Within ωB97M-V//r2SCAN+rVV10, H2O adsorbed on a full inhibitor layer of iodoethane (bound by EtI → C2H5* + I*; 1.7 per nm²) on amorphous HfO2 with 6.7 OH per nm² (1.19 nm² cell) (remark: r2SCAN+rVV10 missed its lab check on layers' densities and losses; one patch of a glass that a learned potential made) is found to have a molecular adsorption energy (negative if bound) of -0.80 eV.
Within transition-state theory on optB88-vdW//r2SCAN+rVV10, the reaction O-[C3H9Si]* + TiBr4 → O-TiBr3* + [C3H9Si]Br at a full inhibitor layer of (dimethylamino)trimethylsilane (bound by SiMe3(NMe2) + H* → SiC3H9* + C2H7N; 2.8 per nm²), less one molecule per cell, on a-SiO₂ (4.1 OH/nm²) (in-plane cell area 1.45 nm², pressure of the gas 10 Pa) (remark: not checked against measurements; one patch of a glass that a learned potential made; the slab has a lower form; with estimated vibrations) is found to have a log10 of the rate constant of the reaction from the adsorbed state in s⁻¹ (400 °C) of -2.3.
The reaction Ru(chd)(CO)3 → Ru(CO)3* + chd* (Ru(chd)(CO)3 = tricarbonyl(1,3-cyclohexadiene)ruthenium) at a full inhibitor layer of 3-hexyne (bound by hexyne → C6H9* + ½ H2; 2.7 per nm²), less one molecule per cell, on bare (111) face of copper (in-plane cell area 1.48 nm², pressure of the gas 10 Pa) was studied in transition-state theory on r2SCAN+rVV10 (remark: not checked against measurements; a by-product's leaving isn't counted; from a constrained structure, not a true saddle; the inhibitors move aside, over an unknown barrier; the product can fall back, so it assumes a further step that takes 1 s; the top may be a constrained point on the way into the layer; with estimated vibrations), where its log10 of the net rate per site in s⁻¹, ignoring competing reactions (150 °C) equals -1.8, its log10 of the net rate per site in s⁻¹, ignoring competing reactions (250 °C) equals -3.9 and its log10 of the net rate per site in s⁻¹, ignoring competing reactions (350 °C) equals -5.3.
Within rev-vdW-DF2//r2SCAN+rVV10, the reaction [C4H9S]* + TiI4 → I* + [C4H9S]TiI3 at a full inhibitor layer of butanethiol (bound by BuSH → C4H9S* + ½ H2; 5.7 per nm²) on bare Ru(0001) (1.57 nm² cell) (remark: not checked against measurements) is found to have a reaction energy (from the separated reactants to the adsorbed products) of 0.65 eV and a reaction energy (from the separated reactants to the separated products) of 0.73 eV.
The reaction Ru(tmm)(CO)3 → Ru(tmm)(CO)2* + CO* (Ru(tmm)(CO)3 = tricarbonyl(trimethylenemethane)ruthenium) at a full inhibitor layer of benzaldehyde (bound by benzaldehyde → benzaldehyde*; 2.2 per nm²), less one molecule per cell, on bare (100) face of TiN (A = 1.78 nm² per cell) was studied in optB88-vdW//r2SCAN+rVV10 (remark: not checked against measurements), where its reaction energy (from the separated reactants to the adsorbed products) equals -0.79 eV.
The reaction [C4H9S]* + HfCp(OMe)3 → OMe* + [C4H9S]Hf(C5H5)(OMe)2 (HfCp(OMe)3 = (cyclopentadienyl)trimethoxohafnium) at a full inhibitor layer of butanethiol (bound by BuSH → C4H9S* + ½ H2; 6.1 per nm²) on bare W(110) (1.48 nm² cell, gas at 10 Pa) was studied in transition-state theory on optB88-vdW//r2SCAN+rVV10 (remark: not checked against measurements; an inhibitor lifts off the surface, over an unknown barrier; from a constrained structure, not a true saddle; the final products' energy is unknown; with estimated vibrations), where its log10 of the net rate per site in s⁻¹, ignoring competing reactions (150 °C) equals -81.5, its log10 of the net rate per site in s⁻¹, ignoring competing reactions (250 °C) equals -67.4 and its log10 of the net rate per site in s⁻¹, ignoring competing reactions (350 °C) equals -57.7.